DFT results

Calculations on Sc2SiO5 (space group I41/amd) with r²SCAN yield a m* of holes parallel to the (001) plane of 1.9 m0 and a hole effective mass along the c axis of 2.5 m0. With r²SCAN+U, we obtain for Mg14ZnNiO16 (space group Pmmm) a hole effective mass along the c axis of 0.85 m0 and an effective hole mass parallel to a of 2.3 m0. Calculations on Ga2Po5 (space group I4/m) with r²SCAN+rVV10 yield a m* of holes parallel to the (001) plane of 0.25 m0 and a hole effective mass along the c axis of 1.6 m0. Calculations on Na2CoPt2O6 (space group C2/m) with r²SCAN+U yield an effective hole mass 16° away from the [10−1] direction of 4.0 m0, a hole effective mass along the b axis of 7.2 m0 and an effective hole mass 13° away from the [101] direction of 17 m0.